Simulation summary

LaPdGa2Si (Imm2), (100) surface plane, 12.5-Å-thick slab; WC; DOS within ~0.2 eV of EF: 0.417 states/eV per atom
MgRuGa, (100) surface slab, thickness: approx. 10 Å, indexing: ordered cell, substitution: Zn for outermost Ga; DFT-r2SCAN; DOS within ~0.2 eV of EF: 0.697 states/eV per atom
InAl4Sb5 (I-4m2), (100) surface plane, 6.6-Å-thick slab; rev-vdW-DF2; EA: 4.90 eV
TiAl2 (Cmmm), Cu substituting for Al (site 3 of 3), 1 in 24; DFT-PBEsol; substitutional energy: 0.44 eV
TaFeAs (Pnma), vanadium atom occupying a Ta lattice site, substitution level 1/8; DFT (LDA) (remark: doubtful: it includes the strain energy of another functional's geometry); substitutional energy: 0.18 eV
trivanadium tetrasulfide (P63/m), Bi atom occupying a vanadium lattice site, substitution level 1/12; r²SCAN+SOC (remark: doubtful: it includes the strain energy of another functional's geometry); substitutional energy: 5.08 eV
Mg2SeCl2 (P-3m1); DFT (LDA); volume per atom: 20.7 A^3/atom
InAl2B2As5 (R3m), (11-20) surface plane, 7.6-Å-thick slab; DFT-r2SCAN; surface energy: 0.45 J/m^2